When Mg replacing Ga, plus added H, near the interface of an amorphous HfO2 layer on amorphous InGaZnO4 (3.1 Å into the amorphous InGaZnO4 from interface 1) is calculated with HISS (remark: one site in one model; involves a charge at which the stack's own anions bond to each other; its depth differs with its charge; the same calculation in HSE06 missed its lab check), the transition level above valence band of amorphous InGaZnO4 (+2/0) is 1.98 eV. We ran RPBE//r2SCAN+rVV10 on the reaction O-H* + SiH3(NiPr2) → O-SiH3* + HNiPr2 (first ligand exchange) on hydroxylated cubic bixbyite In2O3(111) with 3.4 bridging OH groups per nm² (1.78 nm² cell) (remark: not checked against measurements) and found that its adsorption energy before reaction (negative if bound) is 0.71 eV, its reaction energy (from the separated reactants to the separated products) is 0.14 eV, its reaction energy (from the separated reactants to the separated products, at the best site found) is -0.66 eV, its reaction energy (from the separated reactants to the adsorbed products, before desorption) is 0.21 eV and its desorption energy of the gaseous product is -0.07 eV. We ran GGA-PBEsol on the band of the Si-N stretch of NH bonded to Hf and two Si (one mode per cell) at the reacting site after the step N-H* + Hf(NMe2)4 → N-Hf(NMe2)3* + HNMe2 on amorphous Si3N4 at surface coverages of 4.3 nm⁻² for NH2 and 4.3 nm⁻² for NH (1.2 nm² cell) (remark: one small patch, and a learned potential made the glass; the product may have lower forms) and found that its mean length of the stretching bonds is 1.776 Å. We ran optB88-vdW//rev-vdW-DF2 on HCOOH* dissociating to HCOO* + H* on Ru(10-15) at 2.4 Me-amd/nm² (1.69 nm² cell, Me-amd: N,N'-dimethylacetamidinate) (remark: the same calculation in rev-vdW-DF2 missed its lab check on clean surfaces' barriers; the clean surface's cell may differ in width) and found that its energy of the transition state less that on the clean surface, both relative to the gas is 0.29 eV. We ran DD-PBE0 on HSE06 geometries on the point defect Ag_i in GaN (charge +2, spin 1/2, about Cs symmetry, nucleus: N with 4 Ga at 1.94 to 1.95 Å, 2.76 Å from the atom with the most spin) and found that its isotropic ¹⁴N hyperfine coupling a is 6.77 MHz, its axial ¹⁴N hyperfine coupling b (A∥ = a + 2b) is 3.29 MHz, its quadrupole coupling eQVzz/h of ¹⁴N is 0.25 MHz and its net spin on the atom (in its Voronoi cell) is 0.060 electrons. When the Si-O bond-breaking step in wet etching of Ga silicate by aqueous H3PO4 (cluster model SiF3-OGa(OH)2(H2O)) (3 further explicit waters, etchant at 1 mol/L, associative path) is calculated with ωB97M-V/SMD//B3LYP-D4 (remark: this method missed its lab check; includes the metal's uptake of water; the metal may hold too few waters; forms with a further bridge, which can be much lower, were left out), the electronic energy of the third intermediate relative to the separated reactants (adduct) is -109.5 kJ/mol, the electronic energy of the fourth transition state relative to the separated reactants (2 H transfers) is -99.9 kJ/mol, the electronic energy of the fourth intermediate relative to the separated reactants (adduct) is -113.3 kJ/mol, the electronic energy of the fifth transition state relative to the separated reactants (Si-O breaks) is -68.0 kJ/mol and the electronic energy of the product complex relative to the separated reactants is -100.3 kJ/mol. We ran r²SCAN on a free-standing 1.86 nm thick (0001) film of Ti [P63/mmc] (8 atomic layers) (remark: not checked against measurements; magnetic here, unlike the bulk, perhaps spuriously) and found that its excess energy over the bulk crystal (0 K) is 0.231 eV/atom and its excess energy per nominal surface area (0 K) is 1.98 J/m². We ran HSE on an O atom (bonded to 2 Si at 1.60 to 1.62 Å with an angle of 131°; 5.0 Å from the defect's centre; 2.5 Å into the amorphous SiO2 from the SiO2/Hf0.5Zr0.5O2 interface nearest the channel's lower face) at an O vacancy (charge +2; 0.9 Å into the amorphous Hf0.5Zr0.5O2 from the SiO2/Hf0.5Zr0.5O2 interface nearest the channel's lower face) in a stack of Hf0.5Zr0.5O2/SiO2 gate stack on Si(001) (remark: one small model of the interface; includes a wider rearrangement of the stack; atoms move off their sites) and found that its intrinsic-atomic-orbital (IAO) charge of O (ground state) is -0.94 e. We ran optB86b-vdW on r2SCAN geometries on vacancy-mediated migration of beryllium in hexagonal TaN [#187] (on N's site, paired with a vacancy of N) (remark: not checked against measurements; may not be converged with the cell's size) and found that its solute-vacancy binding energy (positive if they attract) is 0.73 eV. When an O atom (bonded to 1 In, 1 Ga and 1 Zn; 3.16 Å from the defect) at an O vacancy (charge 0; the missing O was bonded to 4 Zn; nearest metals Zn at 1.6 Å, Zn at 1.8 Å, Zn at 1.9 Å, Zn at 2.6 Å and Ga at 3.5 Å) in amorphous mixed oxide of indium, gallium and zinc in the atomic proportions 1:3:6 is calculated with r²SCAN (remark: such values missed their lab check; a learned potential made the glass), the quadrupole coupling C_Q of ¹⁷O is 5.57 MHz and the field-gradient asymmetry η is 0.39. We ran r²SCAN on an N DB with two Si back bonds near the Si3N4/GaN interfaces on the polar faces (2.7 Å into the amorphous Si3N4 from interface 1, the Ga face, (0001), of GaN against Si3N4, total charge 0, reaction: N-H + H′2 → N-H′ + HH′) (remark: one path at one site in one model; only one step of a longer route, starting from an intermediate; not checked against measurements) and found that its forward barrier is 1.27 eV and its reaction energy (final less initial state) is 0.00 eV. When interstitial Pt in Nb4N3 [I4/mmm] is calculated with r²SCAN, the Bader charge of Pt is -1.32 e, the magnetic moment of Pt is 0 μB, the relaxation volume is 17.5 Å³, the shortest Pt-Nb distance is 2.40 Å and the shortest Pt-N distance is 3.09 Å. When monoclinic P21/c HfO2 with 3.12% anion-site C doping and 3.12% of O sites vacant for charge compensation (stress-free, Hf32C2O60 cell) is calculated with GGA-PBEsol (remark: not checked against measurements), the shortest edge of the pseudocubic cell is 5.121 Å, the middle edge of the pseudocubic cell is 5.174 Å and the longest edge of the pseudocubic cell is 5.300 Å. We ran rev-vdW-DF2//r2SCAN+rVV10 on the reaction O-H* + ZnEt2 → O-ZnEt* + C2H6 (first ligand exchange) on TiN(111) with a complete O layer at the next N layer's sites and H on 1/3 of the O (0.93 nm² cell) (remark: not checked against measurements) and found that its adsorption energy before reaction (negative if bound) is -0.56 eV, its reaction energy (from the separated reactants to the separated products) is -1.58 eV, its reaction energy (from the separated reactants to the separated products, at the best site found) is -1.64 eV, its reaction energy (from the separated reactants to the adsorbed products, before desorption) is -1.87 eV and its desorption energy of the gaseous product is 0.28 eV. When an O atom (bonded to 1 In, 1 Ga and 2 Zn; 3.82 Å from the defect) at an O vacancy (charge 0; the missing O was bonded to 2 In, 1 Ga and 1 Zn; nearest metals In at 1.8 Å, Zn at 1.9 Å, In at 2.3 Å, Zn at 3.2 Å and Ga at 3.2 Å) in amorphous mixed oxide of indium, gallium and zinc in the atomic proportions 1:3:2 is calculated with r²SCAN (remark: not checked against measurements; a learned potential made the glass; includes a lasting rearrangement of the glass; with the core hole its sign may differ), the initial-state O 1s binding-energy shift (relative to its element's mean in the defect-free film) is 0.16 eV and the initial-state O 1s binding-energy shift (relative to the same atom without the defect) is 0.01 eV. When the reaction Cd* + 2 F* + H2(g) → Cd vacancy + CdHF(g) + HF(g) at a top Cd atom (originally bonded to 7 F) on CdF2(111) (1.50 nm² cell) is calculated with ωB97M-V//r2SCAN+rVV10 (remark: r2SCAN+rVV10 missed its lab check on which materials etch), the overall reaction energy per atom removed is 4.61 eV. When a Ga atom (with a share of the trapped electrons; neighbours O at 1.87, 1.90 and 1.98 Å; nearest metal In at 2.66 Å; 1.6 Å from the defect) at an O vacancy (charge 0; the missing O was bonded to 1 In and 2 Ga; nearest metals Ga at 1.6 Å, In at 1.9 Å, Ga at 2.4 Å, Zn at 2.8 Å and In at 3.6 Å) in amorphous In-Ga-Zn oxide (In:Ga:Zn = 1:2:1) is calculated with r2SCAN ΔSCF (remark: not checked against measurements; a learned potential made the glass), the core-level Ga 2p binding-energy shift (relative to its element's mean in the defect-free film) is -0.41 eV. We ran ωB97X-D3(BJ) on the reactant complex of the gas-phase ligand exchange Sc(Me-amd)Cp2 + AlH3 → ScHCp2 + AlH2(Me-amd) (singlet; Me-amd: N,N'-dimethylacetamidinate) and found that its entropy at 298 K and 1 bar relative to the separated reactants is -191.9 J/(mol K) and its total Hirshfeld charge on the first reactant's atoms is 0.33 e. We ran r2SCAN+rVV10 on the reaction Ge-Se + HF → Ge-F + H-Se of one molecule with one Ge-Se bond in a-GeSe (at one 2.37 Å bond picked as typical, with the attacked Ge bonded to 2 Se and 2 Ge, and the leaving Se to 2 Ge at an angle of 107° to the bond, with the molecule beside it, before it reacts) (remark: a learned potential made the glass; other bonds change too) and found that its distance from the attacked Ge to the leaving Se is 2.38 Å, its distance from the attacked Ge to the molecule's F is 5.13 Å, its distance from the molecule's F to the transferred H is 0.96 Å and its distance from the leaving Se to the transferred H is 2.15 Å. When the etch step *Y + *OH + HF(g) + H2O(g) → *Y-F + H2O(g) + H2O(g) (HF turning OH into H2O, with H2O as the proton's relay) on hydroxylated bixbyite Y2O3(111), with 3.1 bridging OH per nm² (1.94 nm² cell) is calculated with r2SCAN+rVV10, the zero-point correction to the activation barrier (from the adsorbed state) is -0.05 eV, the zero-point correction to the transition-state energy (relative to the separated reactants) is 0.11 eV, the zero-point correction to the co-adsorption energy of both molecules before reaction is 0.17 eV and the zero-point correction to the reaction energy (from the separated reactants to the separated products) is 0.02 eV. When the band of the O-H stretch of OH bonded to Ta (one mode per cell) at the reacting site after the step Ta-O-H* + HfCl4 → Ta-O-HfCl3* + HCl (earlier: TaCl5 binds at O-H and loses Cl as HCl, then H2O replaces the grafted group's Cl with OH, releasing HCl (four times)) on Q³ α-cristobalite SiO2(101) surface (4.9 SiOH nm⁻²) (1.6 nm² cell) is calculated with r2SCAN+rVV10 (remark: the product may have lower forms), the mean length of the stretching bonds is 0.961 Å and the Cartesian force constant between the bond's two atoms (along the bond) is 50.5 eV/Å². We ran r2SCAN+rVV10 on AsGaIn≡As• near Al2O3 on As-terminated In0.5Ga0.5As(001) (1.4 Å into the In0.5Ga0.5As from interface 2, the lower As-terminated (001) face of In0.5Ga0.5As against Al2O3, total charge 0, reaction: As-H + H′2 → As-H′ + HH′) (remark: one path at one site in one model; an end point may not be fully relaxed; the path dips below its start; not checked against measurements) and found that its reaction energy (final less initial state) is 0.00 eV. We ran ωB97X-D3(BJ) on the reactant complex of the gas-phase abstraction Ru(CH2CHCHCH2)(PhEt) + NH2 → Ru(cyclo[C(CH2CH2)CHCHCHCHCH])(CH2CHCHCH2) + NH3 (doublet; PhEt: ethylbenzene) and found that its C-H distance (bond that the reaction breaks) is 1.10 Å, its C-H Mayer bond order (bond that the reaction breaks) is 0.97, its N-H distance (bond that the reaction forms) is 2.89 Å and its N-H Mayer bond order (bond that the reaction forms) is 0.00. We ran HSE06 on r2SCAN geometries on InGaZnO4 (R3m) with B on 11.1% of the Ga sites (1.4×10²¹ cm⁻³) (crystal with Ga and Zn in separate layers, periodic array of neutral dopants, at the undoped r2SCAN lattice, site symmetry m, no spin-orbit coupling) (remark: not checked against measurements; another form is close in energy, and other methods may prefer it; the valence band edge is ill-defined) and found that its shift on doping of the lowest level into which the valence band edge splits is -0.187 eV, its spectral weight of the lowest level into which the valence band edge splits is 45 %, its shift on doping of the second-lowest level into which the valence band edge splits is 0.272 eV, its spectral weight of the second-lowest level into which the valence band edge splits is 19 %, its shift on doping of the third-lowest level into which the valence band edge splits is 0.319 eV and its spectral weight of the third-lowest level into which the valence band edge splits is 16 %.